r2SCAN on HSE06 geometries predicts that the Ge_{Al}-Mg_{Al} complex in wurtzite aluminum nitride (charge +1, spin 1/2, about Cs symmetry, nucleus: Al with 4 N at 1.89 Å, 2.86 Å from the atom with the most spin) has a ²⁷Al C_Q of 1.24 MHz and a net spin within the atom's Voronoi cell of -0.004 electrons.